## HfO2, O recoil, baddeleyite-type monoclinic phase with a < b < c and β = 99°, 192-atom cell, T = 0 K, one run, primary knock-on atom bonded to 3 Hf, launched with 24.8 eV at ~3° off [001] and 69° from head-on with a bonded neighbour, aimed to miss the O atom 2.6 Å ahead by 1.0 Å
PBEsol on r2SCAN geometries results
remark: not checked against measurements
stored energy of the relaxed damage: 4.89 eV

## BN [F-43m, cubic], B recoil, T = 0 K, N = 184 atoms, CN = 4 (N), PKA direction [0.27 -0.77 1], 48° off the PKA→N bond vector, impact parameter b = 0.6 Å to B 2.5 Å ahead
r2SCAN molecular dynamics results
remark: not checked against measurements
stored energy E_stored of the relaxed displacement damage from a primary knock-on atom of 117 eV: 15.50 eV
stored energy E_stored of the relaxed displacement damage from a primary knock-on atom of 128 eV: 15.50 eV

## Sb2Te3, Te recoil, tetradymite structure, 3-fold coordinated by Sb, 140-atom supercell at 0 K, r2SCAN+rVV10 lattice constants, recoil ~3° from [10-10] and 64° from a bond direction, impact parameter 1.8 Å with the Sb atom 4.9 Å ahead, single trajectory at 8.29 eV recoil energy
RPBE on r2SCAN geometries results
remark: not checked against measurements
stored energy of the relaxed damage: 3.36 eV

## InP [F-43m, cubic], P recoil, 144-atom simulation box at 0 K, 4 bonded In neighbours, knock-on along [0.17 -1 0.01] at 48° to the direction towards one of them, In atom 4.6 Å forward along the recoil axis and 1.7 Å off it
r2SCAN molecular dynamics results
remark: not checked against measurements
stored energy E_stored of the relaxed displacement damage from a primary knock-on atom of 15.7 eV: 4.98 eV
stored energy E_stored of the relaxed displacement damage from a primary knock-on atom of 17.2 eV: 6.11 eV

## ordered In0.5Ga0.5As, In recoil, ZB with CuAu ordering, 4 As nearest neighbours, 144-atom cell, 0 K, PKA direction [-0.48 -0.73 1], 14° off the nearest-neighbour bond, straight-line miss distance 0.6 Å at the As atom 2.5 Å ahead, single run at 10.9 eV
r2SCAN meta-GGA results
remark: not checked against measurements
stored energy of the relaxed damage: 5.09 eV

## MoS2, S recoil, 2H polytype, 3 Mo bonds, 150-atom cell, 0 K, lattice relaxed with r2SCAN+rVV10, recoil direction [0.7 0.3 -1 0.48], 31° from a bond, straight path passing 0.8 Å from the S atom 4.4 Å ahead, single trajectory, initial kinetic energy 51.4 eV
PBEsol on r2SCAN geometries results
remark: not checked against measurements
stored energy of the relaxed damage: 5.70 eV

## GaSb [F-43m, cubic], Ga recoil, PKA coordinated by 4 Sb, 144-atom supercell, 0 K, recoil direction [-1 0.15 0.55], 46° from the direction to a bonded neighbor, impact parameter 1.2 Å with the Sb atom 4.9 Å ahead, single trajectory, PKA energy 24.8 eV
HSE06 on r2SCAN geometries results
remark: not checked against measurements; the atoms were still rearranging at a trajectory's end
stored energy of the relaxed damage: 1.55 eV